RPBE on rescaled r2SCAN geometries gives P at a vacancy trap on the Zr sublattice of ZrN (zirconium mononitride) (Fm-3m) (P at a site neighboring 1 N) (remark: not checked against measurements) an Eb of interstitial P to the vacancy (no ZPE, Eb > 0 for attraction) of 2.41 eV and a zero-point-corrected vacancy binding energy E_bind of interstitial P (ZPE from r2SCAN, positive when binding is favorable) of 2.44 eV.